Calculated properties

| Crystal | Symmetry | Method | Average DOS within approximately ±0.2 eV of the Fermi level [states/eV per atom] |
|---|---|---|---|
| Ag₃C | P6₃22, No. 182 | r2SCAN | 0.623 |